| compound | functional | remark | log10(kf/s⁻¹) at 200 °C | log10(kf/s⁻¹) at 300 °C | log10(kf/s⁻¹) at 400 °C | log10 of the reverse rate constant in s⁻¹ at 300 °C, per site at unit coverages |
|---|---|---|---|---|---|---|
| reaction W(CH3NCH2)(N(CH3)2)* → W(N(CH3)2)* + CH3NCH2* on W(110) | harmonic transition-state theory on r²SCAN+rVV10//rev-vdW-DF2 | the same calculation in rev-vdW-DF2 missed its lab check on barriers | -0.4 | 2.0 | 3.7 | 7.2 |
| reaction Ta((CH3)3CN)(NH2)* → Ta((CH3)3CN)* + NH2* on N-terminated ε-TaN(10-11) | harmonic transition-state theory on r²SCAN+rVV10//rev-vdW-DF2 | the same calculation in rev-vdW-DF2 missed its lab check on barriers | 1.8 | 3.8 | 5.2 | 6.1 |